Simulation summary

According to r²SCAN+rVV10, Th<sub>2</sub>KSe<sub>6</sub> (Immm, orthorhombic) has an interband ε2 (3 eV) of 2.1 and an interband ε2 (5 eV) of 5.3. According to r²SCAN, CuPd<sub>2</sub>Co (R-3m, rhombohedral) has an interband ε2 (0.5 eV) of 47, an interband ε2 (0.75 eV) of 44, an interband ε2 (1 eV) of 40, an interband ε2 (1.25 eV) of 32, an interband ε2 (1.5 eV) of 26 and an interband ε2 (2 eV) of 21.